Calculated properties

Cs3NaTe2 (Ibam) | r2SCAN+rVV10 | electron density of states mass 0.30 m_e | effective density of conduction states at 300 K 4.1e+18 per cm³ | distance to the next conduction band 0.58 eV | hole mass 2.2 m_e | hole density of states mass 4.1 m_e | effective density of valence states at 300 K 2.1e+20 per cm³
orthorhombic CoYLa$_{2}$ (No. 62) | r2SCAN meta-GGA | resistivity times mean free path along worst axis 41.2 ×10⁻¹⁶ Ω m²
orthorhombic Ru$_{2}$TaP (No. 62) | r2SCAN meta-GGA | field gradient Vzz (Ta) -12.8 ×10²¹ V/m² | field gradient's asymmetry (Ta) 0.09 | quadrupole coupling size (Ta) 985 MHz | highest NQR line (Ta) 211 MHz | field gradient Vzz (P) 2.84 ×10²¹ V/m² | field gradient's asymmetry (P) 0.83
Ag2IF·H2O (P21) | r2SCAN + SOC | r2SCAN gap with the coupling 1.45 eV
Ca3IrZn3 (C2/m) | r2SCAN meta-GGA | nearest neighbours (Ir–Zn) 2.47 Å | nearest neighbours (Zn–Zn) 2.55 Å | nearest neighbours (Ca–Ir) 2.99 Å | nearest neighbours (Ca–Zn) 3.00 Å
monoclinic Nb$_{2}$FeSe$_{6}$ (No. 12) | HSE06 hybrid DFT | calculated band gap 0.00 eV
rhombohedral InCu$_{2}$PdSc$_{4}$ (No. 166) | r2SCAN meta-GGA | mean Bader basin volume (Sc) 11.8 Å³ | mean Bader basin volume (Pd) 28.3 Å³ | mean Bader basin volume (Cu) 22.3 Å³ | mean Bader basin volume (In) 28.6 Å³
tetragonal GaCuNi$_{2}$ (No. 123) | r2SCAN meta-GGA | states at the Fermi level 0.28 per eV per atom
cubic Au$_{4}$AgY (No. 216) | HSE06 hybrid DFT | calculated band gap 0.00 eV
tetragonal Al$_{2}$BaGe$_{2}$ (No. 139) | r2SCAN meta-GGA | colour CIELAB (L*) 74 | colour CIELAB (a*) -2 | colour CIELAB (b*) -5 | colour CIELAB (C*) 5
Rb2UTe4 (I4/mmm) | r2SCAN+rVV10 | nearest neighbours (U–Te) 2.87 Å | nearest neighbours (Rb–Te) 3.63 Å
monoclinic LaSrN$_{4}$ (No. 5) | r2SCAN meta-GGA | resistivity times mean free path along worst axis 31.9 ×10⁻¹⁶ Ω m²
tetragonal Al$_{2}$Mg$_{2}$Y (No. 139) | r2SCAN meta-GGA | nearest neighbours (Al–Al) 2.47 Å | nearest neighbours (Mg–Al) 2.81 Å | nearest neighbours (Y–Al) 3.28 Å
Rb3LaV2O8 (P21/m) | r2SCAN meta-GGA | mean Bader basin volume (Rb) 24.7 Å³ | mean Bader basin volume (La) 18.6 Å³ | mean Bader basin volume (V) 7.4 Å³ | mean Bader basin volume (O) 16.7 Å³
MnFe3 (I4/mmm) | r2SCAN meta-GGA | states at the Fermi level per eV per atom of its element (Mn 3d) 0.23 | states at the Fermi level per eV per atom of its element (Fe 3d) 0.37
orthorhombic AgY$_{3}$C (No. 62) | r2SCAN meta-GGA | formation energy -0.35 eV per atom